First-principles data

| compound | symmetry | case | theory | remark | result |
|---|---|---|---|---|---|
| SbRh3 | Pm-3m, #221 | - | DFT (PBEsol) | - | volume 15.0 Å³/atom |
| Ni3GeSi2 | - | (001) film, about 8 Å thick ({101} on the underlying tetragonal axes) | DFT (PBEsol) | - | lattice constant a 3.144 Å; lattice constant b 5.703 Å; mean distance to the nearest neighbour 2.267 Å; height between the outermost atoms 6.579 Å |
| La3Pd2CuIn3 | P31m, #157 | neutral indium vacancy defect, periodic cell with 27 atoms | DFT (r2SCAN) | - | density of states within about 0.4 eV of the Fermi level 0.573 states/eV per atom |
| Cu3AgZn2Si2Te8 | C2, #5 | - | DFT (r2SCAN) | doubtful: it includes the strain energy of another functional's geometry | energy of mixing from Cu2ZnSiTe4 and Ag2ZnSiTe4 in the I-42m structure 5.160 meV/atom |